Computed values

## V2O3 (P-1)
r²SCAN+U results
net moment: 0.00 μB/atom

## CoAsO4 (I41md)
r²SCAN+U results
mean voltage with Li down to 1.5 V: 3.09 V
capacity for Li down to 1.5 V: 406 mAh/g
change of volume with Li down to 1.5 V: 75 %
share of the capacity that fully reducing Co could supply: 100 %

## SbB2CO6 (P-1)
r²SCAN+rVV10 results
density: 3.17 g/cm³
energy above competing phases: 94 meV/atom
cohesive energy: 5.91 eV/atom

## B5O3N3 (No. 40)
AFQMC on cohesion (with the RPA's size correction) results
cohesive energy by AFQMC: 6.68 eV per atom
share of the cohesive energy that comes from correlation: 26 %

## Ga3TiO6 (No. 5)
r²SCAN+U results
density: 5.88 g/cm³
energy above competing phases: 66 meV/atom

## FePd2Se2 (No. 72)
DFT (r2SCAN) results
density: 8.49 g/cm³
energy above competing phases: 90 meV/atom
cohesive energy: 3.84 eV/atom
states at Fermi level: 0.47 per eV per atom

## Sc2RhIr11Sn2B2(11-1) surface (No. 8)
DFT (r2SCAN) results
surface energy: 2.26 J/m2

## Fe4CoB3 (I4/mcm), (110) surface
DFT (PBEsol) results
surface energy: 3.32 J/m2

## InReO4 (No. 109)
DFT (r2SCAN) results
density: 8.48 g/cm³
energy above competing phases: 105 meV/atom
cohesive energy: 5.22 eV/atom

## Mn3Cu4Si (P-6m2)
DFT (r2SCAN) results
energy of formation: -0.03 eV/atom

## Cu4(SO4)Te (P1)
r²SCAN+rVV10 results
remark: the magnetic order is undecided
largest atomic moment: 0.71 μB
magnetisation: 0.05 T
size of the spin polarisation at Fermi level: 0.00 %
lead of parallel spins over the best other order: 0.0 meV per magnetic atom

## TlPb3O3F (No. 6)
r²SCAN+rVV10 results
energy of formation: -1.35 eV/atom

## Y2SbS3 (P-3m1)
r²SCAN+rVV10 results
volume: 27.1 Å³/atom

## KMgMnF6 (Cccm)
r²SCAN+U results
net moment: 0.00 μB/atom

## SrCd2O3 (No. 164)
hybrid DFT (HSE06) results
theoretical least direct gap: 2.26 eV

## CuAl2SbO6 (No. 1)
r²SCAN+rVV10 results
theoretical least direct gap: 0.26 eV

## KGd4H3Br8 (No. 11)
DFT (r2SCAN) results
volume: 26.3 Å³/atom

## Te2SO3 (P21)
r²SCAN+rVV10 results
density: 4.81 g/cm³
energy above competing phases: 43 meV/atom
cohesive energy: 3.63 eV/atom

## BaTcO3 (No. 186)
hybrid DFT (HSE06) results
theoretical least direct gap: 2.76 eV

## MnPtO3 (R3c)
r²SCAN+U results
volume: 11.1 Å³/atom

## Hf3TiN5 (No. 11)
DFT (r2SCAN) results
volume: 12.2 Å³/atom

## Sr3Fe4O9 (Im-3), (211) surface
r²SCAN+U results
remark: may be polar
surface energy: 1.09 J/m2

## NiSb3O6 (No. 2)
r²SCAN+U+rVV10 results
net moment: 0.00 μB/atom

## IrO(O2)F (No. 71)
r²SCAN+rVV10 results
net moment: 0.00 μB/atom

## TiSnWO7 (No. 14)
r²SCAN+rVV10 results
energy of formation: -2.48 eV/atom

## La2MgSiO6 (No. 148)
DFT (r2SCAN) results
volume: 11.1 Å³/atom

## CuNiF8 (C2)
DFT (r2SCAN) results
density: 4.09 g/cm³
cohesive energy: 2.93 eV/atom

## MgZnBeS3 (No. 14)
r²SCAN+rVV10 results
volume: 17.3 Å³/atom

## InTi2Se4 (No. 227)
DFT (r2SCAN) results
shear modulus: 23 GPa
Young's modulus: 62 GPa

## Cu2PtSi (No. 62)
DFT (r2SCAN) results
volume: 13.1 Å³/atom

## Zr3TaMn3 (P6mm)
DFT (r2SCAN) results
volume: 18.2 Å³/atom

## InGe3N5 (No. 14)
DFT (r2SCAN) results
theoretical band gap: 1.89 eV